Calculated properties

Crystal & Case & Functional & Remark & E$_{B}$(Mo 3d5/2) (E$_{F}$ = 0, calibrated to one experimental line) [eV] & ΔBE(Mo 3d5/2) vs. the substrate peak [eV] & Initial-state contribution to the Mo 3d5/2 core-level shift relative to the substrate peak [eV] & Screening component of the substrate-referenced molybdenum 3d5/2 binding-energy shift [eV] \\
\hline
bare Mo(110) & surface Mo atom (bonded to 10 Mo, and to W of the adsorbate; level with the adsorbate-free surface's top heavy atom; one of 2 alike) beside reacted WCl5 (split into ClW (on Mo) and 4 × Cl (on Mo)), coverage 0.89 per nm² & r²SCAN ΔSCF on r²SCAN+rVV10 geometries & its lab check passed, but had no case like this; other products may be lower & 227.47 & -0.42 & -0.46 & 0.04 \\